Simulation summary

bare, unpassivated (101̄0) AlN, C atom (in C5H16NSi2; bonded to 3 H and Si; one of 5 alike) of reacted SiMe3(NHSiMe3) (split into C5H16NSi2 (on Al and N) and CH3 (on Al)), surface coverage 0.59 nm⁻²; r2SCAN ΔSCF on r2SCAN+rVV10 geometries (remark: not checked against measurements; other products may be lower); core-level C 1s binding-energy shift (relative to C bonded to 3 H and Si in gaseous SiMe3(NHSiMe3)) -0.46 eV; initial-state part of the C 1s shift (relative to C bonded to 3 H and Si in gaseous SiMe3(NHSiMe3)) 0.69 eV; final-state (screening) part of the C 1s shift (relative to C bonded to 3 H and Si in gaseous SiMe3(NHSiMe3)) -1.15 eV
NH₂/H-terminated Si(100)-(2×1) (one of each per dimer, all NH₂ on the same side of the dimer row), C atom (in C2H4; bonded to 2 H and C, and to Si of the surface; one of 2 alike) of reacted C2H4 (inserted into a surface Si-Si bond), surface coverage 0.85 nm⁻²; r2SCAN ΔSCF on r2SCAN+rVV10 geometries (remark: not checked against measurements; other products may be lower); C 1s binding energy minus that of C bonded to 2 H and C in gaseous C₂H₄ -2.48 eV; initial-state C 1s binding energy shift with respect to C bound to 2 H and another C in gaseous C₂H₄ -0.04 eV; relaxation contribution to the C 1s chemical shift, referenced to carbon bonded to 2 H and one C in the free C₂H₄ molecule -2.44 eV
bare (111)-oriented palladium surface, C atom (in C2H6Al; bonded to 3 H and Al, and to Pd of the surface) of the adsorbed product of the step AlMe3 → AlMe2* + Me*, surface coverage 0.95 nm⁻²; RPBE ΔSCF on r2SCAN+rVV10 geometries (remark: not checked against measurements; the product may have lower forms); vacuum-referenced C 1s BE shift (adsorbate-free substrate's work function added) from the vapor-phase AlMe3 value for C with bonds to 3 H and Al -0.92 eV
OH- and NH-covered beta-phase Si₃N₄(0001) (6.0 and 6.0 per nm², respectively), C atom (in C11H24HfN3; bonded to 3 H and N; one of 6 alike) of reacted HfCp(NMe2)3 (turned into C11H24HfN3 (with H from the slab, on O)), surface coverage 0.67 nm⁻²; PBEsol ΔSCF on r2SCAN+rVV10 geometries (remark: not checked against measurements; the surface is metastable, as it has a lower form; other products may be lower); C 1s BE shift with respect to C attached to 3 H and one N in the free CpHf(NMe2)3 molecule -0.05 eV
am-InGaZnO₄ with a surface OH concentration of 6.9 per nm², C atom (in CH3Ga; bonded to 3 H and Ga) of the adsorbed product of the step O-H* + O-GaMe2* → (O)2GaMe* + CH4 (earlier: GaMe3 binds at O-H and loses Me as CH4), surface coverage 0.86 nm⁻²; HSE06 ΔSCF on r2SCAN+rVV10 geometries (remark: not checked against measurements; one small patch, and a learned potential made the glass; the surface is metastable, as it has a lower form; the product may have lower forms); E_B(C 1s) − E_B(C 1s, C bonded to 3 H and Ga in gas-phase GaMe3) -0.90 eV
(101) face of alpha-cristobalite SiO₂ carrying 4.9 hydroxyls per square nanometre as single silanols, C atom (in C4H12N2Sb; bonded to 3 H and N; one of 4 alike) of the adsorbed product of the step O-H* + Sb(NMe2)3 → O-Sb(NMe2)2* + HNMe2, surface coverage 0.61 nm⁻²; PBEsol ΔSCF on r2SCAN+rVV10 geometries (remark: not checked against measurements; the product may have lower forms; less sure, as electrons probably drifted into a level that the hole pulls down); core-level C 1s binding-energy shift (relative to C bonded to 3 H and N in gaseous Sb(NMe2)3) 0.19 eV
bare (111)-oriented rhodium surface, C atom (in CH3; bonded to 3 H, and to 3 Rh of the surface) of the adsorbed product of the step NMe2* → NMe* + CH3* (earlier: NMe2 is adsorbed alone), surface coverage 1.01 nm⁻²; RPBE ΔSCF on r2SCAN+rVV10 geometries (remark: not checked against measurements; the product may have lower forms); core-level C 1s binding-energy shift (relative to C bonded to 3 H and N in gaseous HNMe2, after adding the adsorbate-free surface's work function) -2.27 eV
Al₂O₃ on (0001)-oriented SiC (4H polytype), C atom (bonded to 1 H at 1.11 Å and 3 Si at 1.93 to 1.94 Å; bonded to the added H; 3.9 Å into the 4H-SiC from the interface at the Si face (0001) of 4H-SiC) at interstitial H (charge +1; 4.6 Å into the 4H-SiC from the interface at the Si face (0001) of 4H-SiC) in a stack; r2SCAN ΔSCF on HSE06 geometries (remark: atoms' shifts narrowly missed their lab check; one small model of the interface); E_B(C 1s) − ⟨E_B⟩(C 1s inside defect-free 4H-SiC) 1.54 eV
bare (0001)-oriented cobalt surface, C atom (in C2H6Al; bonded to 3 H and Al; C-Al 1.95 Å) of the adsorbed product of the step AlHMe2 → AlMe2* + H*, surface coverage 1.19 nm⁻²; PBEsol ΔSCF on r2SCAN+rVV10 geometries (remark: not checked against measurements; the product may have lower forms); core-level C 1s binding-energy shift (relative to C bonded to 3 H and Al in gaseous AlHMe2, after adding the adsorbate-free surface's work function) -1.38 eV
OH-terminated m-ZrO₂(1̄11) (4.5 bridging OH nm⁻²), C atom (in C12H10Co2O6; bonded to H, C and 2 Co) of reacted dicobalt hexacarbonyl tert-butylacetylene (rearranged), surface coverage 0.75 nm⁻²; PBEsol ΔSCF on r2SCAN+rVV10 geometries (remark: not checked against measurements; other products may be lower); core-level C 1s binding-energy shift (relative to C bonded to H, C and 2 Co in gaseous CCTBA) -0.61 eV
bare Cu(100), C atom (in C6H16NSi; bonded to H, N and 2 C; one of 2 alike) of reacted SiH3(NiPr2) (split into C6H16NSi (on Cu) and H (on Cu)), coverage 0.99 per nm²; RPBE ΔSCF on r2SCAN+rVV10 geometries (remark: not checked against measurements; other products may be lower; the hole is probably overscreened in this small cell); core-level C 1s binding-energy shift (relative to C bonded to H, N and 2 C in gaseous SiH3(NiPr2), after adding the adsorbate-free surface's work function) -1.32 eV
clean α-Al₂O₃(0001), C atom (bonded to H and 2 C; one of 3 alike) of intact adsorbed pyridine, surface coverage 0.73 nm⁻²; HSE06 ΔSCF on r2SCAN+rVV10 geometries (remark: not checked against measurements; less sure, as electrons probably drifted into a level that the hole pulls down); C 1s core-level shift with respect to C with H and 2 C neighbors in free pyridine, mean over 3 such atoms 0.60 eV
clean β-Ga₂O₃(010) surface, C atom (in C6H18HfN3; bonded to 3 H and N; 2.0 Å above the adsorbate-free surface's top heavy atom; one of 5 alike) of the adsorbed product of the step Hf(NMe2)4 → Hf(NMe2)3* + NMe2*, surface coverage 0.73 nm⁻²; PBEsol ΔSCF on r2SCAN+rVV10 geometries (remark: not checked against measurements; the surface is metastable, as it has a lower form; the product may have lower forms); core-level C 1s binding-energy shift relative to C bonded to 3 H and N in gaseous Hf(NMe2)4, a mean over 8 such atoms 0.56 eV
clean 4H-SiC(112̄0) surface, C atom (in C2H5S; bonded to 2 H, C and S) of reacted EtSH (split into C2H5S (on Si) and H (on C)), surface coverage 0.93 nm⁻²; HSE06 ΔSCF on r2SCAN+rVV10 geometries (remark: not checked against measurements; other products may be lower); core-level binding-energy shift of C 1s with respect to C bonded to 2 H, C and S in EtSH vapor -1.41 eV
bare m-HfO₂(001) surface, C atom (bonded to O and Mo, and to O of the surface) of intact adsorbed Mo(CO)6, surface coverage 0.95 nm⁻²; HSE06 ΔSCF on r2SCAN+rVV10 geometries (remark: not checked against measurements; the surface is metastable, as it has a lower form; a bond of the surface opens); C 1s CLS relative to the C bonded to O and Mo in gas-phase molybdenum hexacarbonyl -0.87 eV
bare Si₀.₅Ge₀.₅(100) in the p(2×2) buckled-dimer reconstruction, C atom (bonded to 2 F and C, and to Si of the surface) of intact adsorbed hexafluorobutadiene, surface coverage 0.82 nm⁻²; r2SCAN ΔSCF on r2SCAN+rVV10 geometries (remark: not checked against measurements; one random arrangement of the alloy); C 1s binding energy minus that of C bonded to 2 F and C in gaseous C₄F₆ -2.58 eV; initial-state C 1s binding energy shift with respect to C bound to 2 F and another C in gaseous C₄F₆ -0.63 eV; relaxation contribution to the C 1s chemical shift, referenced to carbon bonded to 2 F and one C in the free C₄F₆ molecule -1.95 eV
Mo(110) surface with a 1/2 ML (2×1) oxygen overlayer in threefold sites, C atom (in C12H27HfO3; bonded to O and 3 C; one of 3 alike) of reacted Hf(OtBu)4 (split into C12H27HfO3 (on O) and C4H9O (on Mo)), surface coverage 0.55 nm⁻²; r2SCAN ΔSCF on r2SCAN+rVV10 geometries (remark: not checked against measurements; other products may be lower); core-level C 1s binding-energy shift (relative to C bonded to O and 3 C in gaseous Hf(OtBu)4, after adding the adsorbate-free surface's work function) -0.35 eV; initial-state part of the C 1s shift (relative to C bonded to O and 3 C in gaseous Hf(OtBu)4, after adding the adsorbate-free surface's work function) 0.93 eV; final-state (screening) part of the C 1s shift (relative to C bonded to O and 3 C in gaseous Hf(OtBu)4, after adding the adsorbate-free surface's work function) -1.28 eV
Ru(0001)-(1×1)-H with H in all fcc hollows, C atom (in a molecule with no bond to the surface; bonded to H and 2 C; one of 4 alike) of intact adsorbed benzotriazole, surface coverage 0.99 nm⁻²; PBEsol ΔSCF on r2SCAN+rVV10 geometries (remark: not checked against measurements; a charge-transfer final state, so the main line may lie higher); core-level C 1s binding-energy shift (relative to C bonded to H and 2 C in gaseous benzotriazole, a mean over 4 such atoms, after adding the adsorbate-free surface's work function) -1.43 eV
bare (110)-oriented tungsten surface, C atom (bonded to 2 H, O and C; one of 4 alike) of intact adsorbed Si(OEt)4, surface coverage 0.88 nm⁻²; RPBE ΔSCF on r2SCAN+rVV10 geometries (remark: not checked against measurements; partly dissociated, with a bond stretched by over 18%; at best metastable, as a reacted form is lower); core-level C 1s binding-energy shift (relative to C bonded to 2 H, O and C in gaseous Si(OEt)4, after adding the adsorbate-free surface's work function) -0.70 eV
bare RuAl(110), C atom (in C12H13Ru; bonded to H and 2 C, and to Ru of the surface; one of 2 alike) of reacted (benzene)(1,3-cyclohexadiene)ruthenium (split into C12H13Ru (on Al and Ru) and H (on Ru)), coverage 1.00 per nm²; RPBE ΔSCF on r2SCAN+rVV10 geometries (remark: not checked against measurements; other products may be lower); core-level C 1s binding-energy shift (relative to C bonded to H, 2 C and Ru in gaseous Ru(C6H6)(chd), a mean over 6 such atoms, after adding the adsorbate-free surface's work function) -1.40 eV
hydroxylated anatase TiO2(001), with 4.7 terminal OH per nm², C atom (in C7H18NSi, which has no bond to the surface; bonded to 2 H and 2 C; one of 2 alike) of reacted trimethyl(pyrrolidino)silane (turned into C7H18NSi (with H from the slab, with no bond to the surface)), coverage 0.78 per nm²; HSE06 ΔSCF on r2SCAN+rVV10 geometries (remark: not checked against measurements; the real surface's full reconstruction is left out; other products may be lower); core-level C 1s binding-energy shift (relative to C bonded to 2 H and 2 C in gaseous SiMe3(NC4H8)) 0.59 eV
hydroxylated (0001) surface of hexagonal La₂O₃ with 10.0 OH groups per nm², C atom (in C7H12HfNO; bonded to 3 H and N; one of 2 alike) of the adsorbed product of the step O-Hf(C5H5)(NMe2)2* + H2O → O-Hf(C5H5)(NMe2)(OH)* + HNMe2 (earlier: HfCp(NMe2)3 binds at O-H and loses NMe2 as HNMe2), surface coverage 0.83 nm⁻²; HSE06 ΔSCF on r2SCAN+rVV10 geometries (remark: not checked against measurements; one of several forms of this termination; the surface is metastable, as it has a lower form; the product may have lower forms; a little less sure, as it converged slowly); C 1s BE shift with respect to C attached to 3 H and one N in the free CpHf(NMe2)3 molecule -1.47 eV
fluorinated wurtzite ZnO(10-10), with 11.9 F per nm², C atom (in C5HF6O2; bonded to O and 2 C; one of 2 alike) of reacted hexafluoroacetylacetone (enol) (split into C5HF6O2 (on Zn) and H (on O)), coverage 0.75 per nm²; HSE06 ΔSCF on r2SCAN+rVV10 geometries (remark: not checked against measurements; the surface is metastable, as it has a lower form; other products may be lower; less sure, as electrons probably drifted into a level that the hole pulls down); core-level C 1s binding-energy shift (relative to C bonded to O and 2 C in gaseous Hhfac, a mean over 2 such atoms) -0.52 eV
hydroxylated (111) surface of bixbyite-type In₂O₃ with a bridging OH coverage of 3.4 nm⁻², C atom (in C9H17N2Zr; bonded to 3 H and N; 1.8 Å above the adsorbate-free surface's top heavy atom; one of 3 alike) of the adsorbed product of the step O-H* + ZrCp(NMe2)3 → O-Zr(C5H5)(NMe2)2* + HNMe2, surface coverage 0.56 nm⁻²; PBEsol ΔSCF on r2SCAN+rVV10 geometries (remark: not checked against measurements; the product may have lower forms); C 1s binding energy shift with respect to C bound to 3 H and one N in gas-phase CpZr(NMe2)3 -0.98 eV